First-principles data

Compound & System & Theory & Remark & Result \\
\hline
underdense amorphous InGaZnO$_4$ of density 4.75 g/cm³ & In atom (with a share of the trapped electrons; neighbours O at 2.08, 2.11, 2.14 and 2.15 Å; nearest metal In at 2.96 Å; 1.88 Å from the defect) at an O vacancy (charge 0; the missing O was bonded to 3 In; nearest metals In at 1.7 Å, In at 1.9 Å, In at 2.0 Å, Zn at 3.1 Å and Zn at 3.4 Å) & LAK on r²SCAN geometries & such values missed their lab check, which had only other elements; a learned potential made the glass & ¹¹⁵In quadrupolar coupling constant C_Q 113 MHz; electric field gradient asymmetry parameter 0.67 \\
amorphous In-Ga-Zn-O (In:Ga:Zn = 10:1:1) & In atom (bonded to 5 O; 2.92 Å from the defect) at an O vacancy (charge +2; the missing O was bonded to 3 In; nearest metals In at 2.1 Å, In at 2.3 Å, In at 2.5 Å, In at 2.9 Å and In at 3.4 Å) & HSE06 on r²SCAN geometries & such values missed their lab check, which had only other elements; a learned potential made the glass & ¹¹⁵In quadrupolar coupling constant C_Q 270 MHz \\